- La2RhCu3As4 (P-4m2, No. 115): DFT-r2SCAN average QTAIM charge of La 1.59 e, average QTAIM charge of Rh -0.56 e, average QTAIM charge of Cu 0.05 e, average QTAIM charge of As -0.69 e
- FeTc2O8 (C2/m, No. 12): r²SCAN+rVV10 electric field gradient Vzz at Fe 5.45 ×10²¹ V/m², iron electric field gradient (EFG) asymmetry parameter 0.72, electric field gradient Vzz at Tc 3.08 ×10²¹ V/m², technetium electric field gradient (EFG) asymmetry parameter 0.23, unsigned quadrupole coupling constant (QCC) of Tc 9.59 MHz, highest ν_NQR(Tc) 1.59 MHz
- Nb3VO8 (Cm, No. 8): DFT-HSE06 calculated bandgap 0.0 eV
- Sc2HfCo (Pnma): DFT-r2SCAN mean Sc Bader volume 13.1 Å^3, mean Hf Bader volume 26.1 Å^3, mean Co Bader volume 27.1 Å^3
- Hf3Rh (P4/mmm, No. 123): DFT-r2SCAN (remark: metallic, and in good metals electrons carry most of the heat) bulk-to-shear modulus ratio 2.36, longitudinal sound velocity vL 3.96 km s⁻¹, transverse acoustic velocity 2.06 km s⁻¹, average sound velocity 2.30 km s⁻¹, Debye temperature (ΘD) 255 K, minimum lattice contribution to the thermal conductivity 0.62 W/m·K
- Sm3Fe5O12 (Ia-3d): r²SCAN+U K0 164 GPa
- Ba(NH2)2 (I41/amd, No. 141): DFT-r2SCAN energy above the convex hull 16 meV/atom, atomisation energy per atom 3.59 eV per atom, mass density 2.78 g/cc; vs experiment: Ba(NH2)2 (Cc): density = 3.38 g/cm³ (pycnometry)
- C10H6Br6HgN2 (C2/m, No. 12): r²SCAN+rVV10 conduction-band density-of-states effective mass 3.6 m_0, CB effective density of states at 300 K 1.7e+20 cm^-3, energy separation between the two lowest conduction bands 0.12 eV, hole effective mass mp* 1.5 m_0, mh* (DOS) 3.5 m_0, VB effective density of states at 300 K 1.6e+20 cm^-3
- Zn6InGa2 (P4/mmm, No. 123): DFT-r2SCAN average QTAIM charge of Zn 0.01 e, average QTAIM charge of In 0.37 e, average QTAIM charge of Ga -0.21 e
- Cs2SrAs2O7 (C2/c, No. 15): r²SCAN shifted to the HSE06 gap lowest photon energy with direct absorption coefficient α_dir ≥ 1 μm⁻¹ 6.28 eV, calculated excess of the optical onset over the energy gap 0.48 eV, lowest photon energy with direct absorption coefficient α_dir ≥ 10 μm⁻¹ 6.92 eV, direct optical absorption coefficient α at λ = 589 nm 0.00 per μm, photovoltaic efficiency limit of a 0.5 μm film from direct optical transitions 0.0 %
- Y6Zn5Sn (Immm, No. 71): DFT-r2SCAN color coordinate L* 78, CIELAB red-green coordinate a* 1, CIELAB b* 1, chroma C* 1
- La2Cu4AgSn3 (P-4m2, No. 115): DFT-r2SCAN mean atomic volume 21 Å³ per atom